First-principles data

compound	case	method	remark	result
(101)-oriented α-cristobalite SiO2 with 4.9 single surface silanol groups per square nanometer	etch step (*O)3Hf(OH) + HF(g) + H2O(g) → (*O)3HfF + H2O(g) + H2O(g) (HF replacing OH, with H2O as the proton's relay; Hf in place of the reacting Si atom), A_cell = 1.63 nm²	rev-vdW-DF2//r²SCAN+rVV10	r2SCAN+rVV10 missed its lab check on barriers; a barrierless path may exist; the saddle may be that of another motion	activation barrier (from an intermediate) 0.63 eV; energy of the transition state with respect to the infinitely separated reactants -1.44 eV; reverse energy barrier ΔE‡ relative to an intermediate 0.70 eV; overall energy barrier (largest increase from any state to a subsequent one, including desorption) 1.61 eV
gaseous SiH2(CF3)⁺	singlet, rearranged, cation of: dihydrido(trifluoromethyl)silicon	ωB97X-D3(BJ)	-	d_min(Si–H) 1.466 angstrom; distance between Si and C 2.015 angstrom